| crystal | symmetry | case | functional | plasma energy of the free electrons [eV] |
|---|---|---|---|---|
| GaHf3N2 | P63/mmc | - | r2SCAN, from the optical spectrum | 3.18 |
| NaHf3S6 | C2/m | wavelength: 633, thickness: 10 | r2SCAN+rVV10, from the optical spectrum | 2.81 |
| Cu4BiP10 | R3m | - | r2SCAN, from the optical spectrum | 2.51 |
| Li2Sr2Nb3O10 | I4/mmm | - | r2SCAN+rVV10, from the optical spectrum | 2.45 |
| Fe8Ir | I4/mmm | - | r2SCAN, from the optical spectrum | 5.29 |
| Mo3Al2GeSi3 | I4mm | - | r2SCAN+rVV10, from the optical spectrum | 3.26 |
| ScCu2Si2 | I4/mmm | - | r2SCAN, from the optical spectrum | 4.53 |
| Ca3Zn | Cmcm | wavelength: 555, thickness: 10 | PBEsol, from the optical spectrum | 3.21 |
| CuTa2Te4 | Pm | - | r2SCAN, from the optical spectrum | 2.25 |
| Ca8MnFe2N8 | C2/m | - | r2SCAN, from the optical spectrum | 1.16 |
| TiTa5C4 | C2/m | - | r2SCAN, from the optical spectrum | 3.31 |
| TlCa4O5 | I4/m | - | r2SCAN+rVV10, from the optical spectrum | 2.21 |
| Ta3AlC | Cmcm | - | r2SCAN, from the optical spectrum | 3.68 |
| In4SbTe3 | Pm-3m | - | r2SCAN+rVV10, from the optical spectrum | 6.16 |
| ε1-Cu3Ge | Pmmn | - | r2SCAN, from the optical spectrum | 7.06 |
| Mg5Ga2 | Ibam | wavelength: 633, thickness: 10 | r2SCAN, from the optical spectrum | 5.12 |
| Hf3C2O | C2/m | - | r2SCAN+rVV10, from the optical spectrum | 5.23 |
| W2C | P-31m | - | r2SCAN, from the optical spectrum | 5.07 |
| SrPd6P2 | Pa-3 | - | r2SCAN, from the optical spectrum | 1.97 |
| Sc4Se3S | R-3m | - | r2SCAN, from the optical spectrum | 3.83 |
| antiperovskite Er3InN | - | wavelength: 555, thickness: 200 | PBEsol, from the optical spectrum | 3.34 |
| Mn5Al | C2/m | wavelength: 633, thickness: 10 | r2SCAN, from the optical spectrum | 2.58 |
| Rb3In2Sb2 | Immm | wavelength: 555, thickness: 200 | PBEsol, from the optical spectrum | 1.48 |
| Pr5GeSi2 | I4/mcm | - | r2SCAN, from the optical spectrum | 2.04 |